| Compound | Space group | Case | Theory | Remark | Total magnetic moment per atom [μ_B/atom] | experiment |
|---|---|---|---|---|---|---|
| CuC2N2S2 | P-1 | - | r2SCAN+D4 | not the ground state | 0.14 | - |
| MnTe | Cmc2_1 | +2.4% [100] uniaxial strain | LMBJ | - | 0.00 | - |
| VPtGa | P-62m | - | DFT (LDA) | - | 0.00 | - |
| MnCo2Sn | Fm-3m | +3% [110] uniaxial strain | DFT-PBEsol | - | 1.26 | unstrained MnCo2Sn (Fm-3m): saturation moment per atom 1.27 μB |